Calculated properties

Formula & Space group & Case & Theory & Result \\
\hline
SnGeSi4N8 & I-4 & - & HSE06 & bulk modulus 241 GPa \\
orthorhombic TiHf2VO8 & C222, no. 21 & -2% (100) biaxial strain & HSE06 & largest spin moment on one atom 0.870 μB \\